Computed values

formula, symmetry, case, functional, remark, E_vac − E_CBM [eV], lab value
LiCs2Cl3 (110) surface, "Cmcm, No. 63", 8.4 Å thick film, PBE+D3, -, 0.91, -
AlGaP2 (11-20) surface, "P3m1, No. 156", 7.7 Å thick film, PBE+D3(BJ), -, 3.79, -
In2PAs (11-20) surface, "R3m, No. 160", 10.7 Å thick film, HSE06 hybrid DFT, -, 3.98, -
SiGeO4 (110) surface, "C222_1, No. 20", 10.0 Å thick film, DFT (PBEsol), "doubtful: the cells may differ in a second way, such as a distortion that only some of them made, so their differences needn't come from the stated change", 4.48, -
β-silicon nitride (0001) surface, -, 4.4 Å thick film, PW91, -, 4.71, Si3N4 (amorphous): electron affinity = 2.1 eV
MgTiO3 (magnesium metatitanate), -, "nitrogen on the oxygen site (N_O) in a sheet, 1/18 substitution", HSE06 hybrid DFT, doubtful, 2.88, -
GeGaSbTe4, R3m, "sheet, 1 layer", optB88-vdW, doubtful, 5.12, -
Al4GaP5 (100) surface, "Imm2, No. 44", 5.8 Å thick film, DFT (PBEsol), -, 5.23, -
TiSiC2 (11-20) surface, "P3m1, No. 156", 9.7 Å thick film, DFT (PBE), -, 3.29, -
GaAlB2N4, P3m1, "(11-20) surface, 4.3 Å film", RPBE, -, 3.25, -
ZrMo2O8, -, sheet, DFT (PBE), -, 5.57, -
CdMgI4, -, free-standing 2D crystal, HSE06 hybrid DFT, -, 3.76, -